Simulation summary

PET-OMat-S (machine-learned potential) run on InZn3 in R-3m finished: energy of formation = 0.08 eV/atom
DFT (r2SCAN) run on AuLa2LiO2Se2 in P-4m2 finished: energy of formation = -2.40 eV/atom
hybrid DFT (HSE06) run on AgZnZr2 in P4/mmm finished: density of states within about 0.2 eV of the Fermi level = 0.686 states/eV per atom, mean Fermi velocity = 4.131 10⁵ m/s
DFT (r2SCAN) run on rutile SnO2 in P42/mnm, -1.2% biaxial strain in the (100) plane finished: energy relative to the unstrained cell = 3.153 meV/atom, mean in-plane stress, positive in tension = -3.468 GPa
r²SCAN-L run on Ru2Pt3Ag in P4/mmm finished: volume = 15.3 Å³/atom
DFT (r2SCAN) run on GeIrPt in P-62m finished: density of states within about 0.2 eV of the Fermi level = 0.743 states/eV per atom
DFT (r2SCAN) run on Ag3Na3Sb2 in R-3m, +2% strain applied along the [0001] axis (remark: without LO-TO splitting) finished: top optical phonon = 218 cm-1
DFT-PBEsol run on AsCl3Sr3 in Pm-3m (remark: without LO-TO splitting) finished: top optical phonon = 179 cm-1